DFT results

[r2SCAN shifted to the HSE06 gap] Na₂OsF₆ (P3̄1m): no(589 nm) = 1.54, refractive index along the c axis at 589 nm = 1.52
[r2SCAN+rVV10 shifted to the HSE06 gap] Li₃PaBr₈ (R3̄m): no(589 nm) = 2.03, refractive index along the c axis at 589 nm = 1.99
[r2SCAN shifted to the HSE06 gap] Cs2SrPuO4 (P2/m): n at 589 nm along the indicatrix axis 43° from the crystallographic c axis = 1.88, b-axis refractive index at 589 nm = 1.96, refractive index at 589 nm for light polarized at 25° to a = 2.01
[r2SCAN shifted to the HSE06 gap] NpZr₃N₆ (R3̄): no(589 nm) = 3.17, refractive index along the c axis at 589 nm = 3.20
[r2SCAN+rVV10 shifted to the HSE06 gap] C18H12N2O6 (P-1): refractive index at 589 nm for light polarized at 34° to a = 1.63, refractive index at 589 nm for light polarized at 36° to b = 1.95, n at 589 nm along the indicatrix axis 43° from the crystallographic c axis = 2.32
[r2SCAN+rVV10 shifted to the HSE06 gap] K₂Ca₃Cl₈ (C2/m): n(589 nm) nearly ⊥ bc = 1.60, n at 589 nm along the indicatrix axis 6° from the crystallographic c axis = 1.60, b-axis refractive index at 589 nm = 1.61
[r2SCAN+U+rVV10 shifted to the HSE06 gap] Rb₃NaCo₂Cl₈ (P3̄m1): no(589 nm) = 1.63, refractive index along the c axis at 589 nm = 1.67
[r2SCAN+rVV10 shifted to the HSE06 gap] RbLuS₂ (R3̄m): no(589 nm) = 2.29, refractive index along the c axis at 589 nm = 2.19
[r2SCAN+rVV10 shifted to the HSE06 gap] Na₃Y₂UTe₆ (C2/m): refractive index at 589 nm for light polarized at 36° to a = 2.49, refractive index at 589 nm for light polarized at 37° to b = 2.51, refractive index at 589 nm nearly normal to the ab plane = 2.51
[r2SCAN+rVV10 shifted to the HSE06 gap] Ba3In2Sb4 (Pnnm): a-axis refractive index at 589 nm = 3.84, b-axis refractive index at 589 nm = 4.25, refractive index along the c axis at 589 nm = 4.11
[r2SCAN+U shifted to the HSE06 gap] SrFe₃(CO₃)₄ (R3): no(589 nm) = 1.84, refractive index along the c axis at 589 nm = 1.63
[r2SCAN shifted to the HSE06 gap] Cs₂PbV₂O₇ (R3̄m): no(589 nm) = 1.96, refractive index along the c axis at 589 nm = 1.85